crystal; space group; system; functional; remark; surface energy [J/m2]
rhombohedral lithium bismuthate; R-3c; (11-20)-oriented surface, 8.1 Å thick film; DFT-LDA; doubtful: it includes the strain energy of another functional's geometry; 1.4